DFT results

At the hybrid DFT (HSE06) level, Cd3AsCl3 in Pm, #6 shows a calculated bandgap of 1.73 eV.
At the HSEsol level, Zn15Mg16BaTe32 in P1, #1 shows a calculated bandgap of 2.48 eV.